Simulation summary

gas-phase elimination of atomic hydrogen from Ir(O)H$_2$⁺ yielding Ir(O)H⁺ / ωB97M-V//ωB97X-D3(BJ) (remark: not checked against measurements) / 0 K dissociation energy 3.13 eV